{"formula": "AgIr8", "sg": "I4/mmm, no. 139", "xc": "optPBE-vdW", "ΔEf [eV/atom]": 0.36}
{"formula": "Ni6Fe5Mn", "sg": "Cmmm, no. 65", "xc": "SevenNet-0 (machine-learned potential)", "ΔEf [eV/atom]": -0.01}